Calculated properties

Task: estimate the HSE result for a complex of a missing N atom and Fe substituting for Ga in wurtzite GaN (charge +3, spin 5/2, about C3v symmetry, nucleus: Ga with 4 N at 1.91 to 2.00 Å and 1 Fe at 2.71 Å, 2.71 Å from the atom with the most spin, mean of 3 alike).
Answer: ∫(ρ↑ − ρ↓) dV over the atom's Voronoi cell 0.002 electrons, local p-channel spin population (PAW-sphere projection) -0.002 electrons and d-projected spin magnetization within the atom's PAW sphere 0.006 electrons